Q: What does LC-ωPBE-D3(BJ)/SMD//B3LYP-D4 with no outer waters and a literature proton hydration energy give for the aqueous equilibrium [Au(C5H7O2)(H2O)3]²⁺ ⇌ [Au(C5H7O2)(OH)(H2O)2]⁺ + H⁺ (ligand, in any protonation state: acetylacetonate) (remark: the same calculation in ωB97M-V/SMD missed its lab check; the method's mean absolute error on like measurements is 4.1 log units; a structure keeps a stray imaginary mode)?
A: The acid ionization constant (pK_a) at 25 °C is -7.4.

Q: What does DLPNO-CCSD(T)/CBS//B3LYP-D4 plus ωB97M-V/SMD solvation with no outer waters and a literature proton hydration energy give for the solution equilibrium [Sc(SO₄)(H₂O)₅]^+ + H₂O <=> [Sc(SO₄)(OH)(H₂O)₅] + H^+ (water as solvent) (ligand, in any protonation state: sulfate) (remark: the same calculation in ωB97M-V/SMD missed its lab check; the method's mean absolute error on like measurements is 4.4 log units)?
A: The acid ionization constant (pK_a) at 25 °C is 8.7.

Q: What does DLPNO-CCSD(T)/CBS//B3LYP-D4 plus ωB97M-V/SMD solvation with no outer waters and a literature proton hydration energy give for the dissociation of C₄H₆O₅ into H⁺ and C₄H₅O₅⁻ in aqueous solution (ligand, in any protonation state: L-malate) (remark: the same calculation in ωB97M-V/SMD missed its lab check; the method's mean absolute error on like measurements is 3.2 log units)?
A: The acid ionization constant (pK_a) at 25 °C is 5.5.

Task: estimate the LC-ωPBE-D3(BJ)/SMD//B3LYP-D4 with no outer waters and a literature proton hydration energy result for the aqueous equilibrium [Ba(C6H5O7)(H2O)5]⁻ + 2 H2O ⇌ [Ba(C6H5O7)(OH)(H2O)6]²⁻ + H⁺ (ligand, in any protonation state: citrate) (remark: the same calculation in ωB97M-V/SMD missed its lab check; the method's mean absolute error on like measurements is 4.1 log units).
Answer: acid ionization constant (pK_a) at 25 °C 23.7

Task: estimate the ωB97M-V/SMD//B3LYP-D4 with 12 explicit outer waters result for the loss of H⁺ from the neutral complex [Cd(C₆H₄O₂)(H₂O)₃] to give [Cd(C₆H₄O₂)(OH)(H₂O)₂]⁻ in water (ligand, in any protonation state: catecholate) (remark: this method missed its lab check; the method's mean absolute error on like measurements is 1.6 log units).
Answer: acid ionization constant (pK_a) at 25 °C 10.1 and standard Gibbs energy of reaction (ΔrG°) at 25 °C 57.8 kJ/mol

Q: What does LC-ωPBE-D3(BJ)/SMD//B3LYP-D4 with no outer waters and a literature proton hydration energy give for the aqueous equilibrium [Fe(C2H3O2)(H2O)5]⁺ ⇌ [Fe(C2H3O2)(OH)(H2O)4] + H⁺ (ligand, in any protonation state: acetate) (remark: the same calculation in ωB97M-V/SMD missed its lab check; the method's mean absolute error on like measurements is 4.1 log units)?
A: The acid ionization constant (pK_a) at 25 °C is 11.6.

Task: estimate the r²SCAN-D4/SMD//B3LYP-D4 with 12 explicit outer waters result for the aqueous equilibrium [Bi(C2H8NO)(OH)(H2O)5]³⁺ ⇌ [Bi(C2H7NO)(OH)(H2O)3]²⁺ + 2 H2O + H⁺ (ligand, in any protonation state: ethanolamine) (remark: the same calculation in ωB97M-V/SMD missed its lab check; the method's mean absolute error on like measurements is 2.6 log units).
Answer: acid ionization constant (pK_a) at 25 °C 0.6

Task: estimate the r²SCAN-D4/SMD//B3LYP-D4 with no outer waters and a literature proton hydration energy result for the aqueous equilibrium [B(C6H6O7)(OH)(H2O)] ⇌ [B(C6H5O7)(OH)]⁻ + H2O + H⁺ (ligand, in any protonation state: citrate) (remark: the same calculation in ωB97M-V/SMD missed its lab check; the method's mean absolute error on like measurements is 4.0 log units).
Answer: acid ionization constant (pK_a) at 25 °C -4.0

Task: estimate the r²SCAN-D4/SMD//B3LYP-D4 with 12 explicit outer waters result for the aqueous equilibrium [Pt(C6H5N3)(H2O)3]²⁺ ⇌ [Pt(C6H5N3)(OH)(H2O)2]⁺ + H⁺ (ligand, in any protonation state: benzotriazole) (remark: the same calculation in ωB97M-V/SMD missed its lab check; the method's mean absolute error on like measurements is 2.6 log units).
Answer: acid ionization constant (pK_a) at 25 °C 2.6

Task: estimate the PBE0-D3(BJ)/SMD//B3LYP-D4 with no outer waters and a literature proton hydration energy result for the aqueous equilibrium [As(H3SiO4)(OH)2] ⇌ [As(H2SiO4)(OH)2]⁻ + H⁺ (ligand, in any protonation state: silicate) (remark: the same calculation in ωB97M-V/SMD missed its lab check; the method's mean absolute error on like measurements is 4.1 log units).
Answer: acid ionization constant (pK_a) at 25 °C 12.6

Task: estimate the LC-ωPBE-D3(BJ)/SMD//B3LYP-D4 with no outer waters and a literature proton hydration energy result for the aqueous equilibrium [Cd(C2H4NO2)(H2O)4]⁺ + H2O ⇌ [Cd(C2H4NO2)(OH)(H2O)4] + H⁺ (ligand, in any protonation state: glycinate) (remark: the same calculation in ωB97M-V/SMD missed its lab check; the method's mean absolute error on like measurements is 4.1 log units).
Answer: acid ionization constant (pK_a) at 25 °C 18.2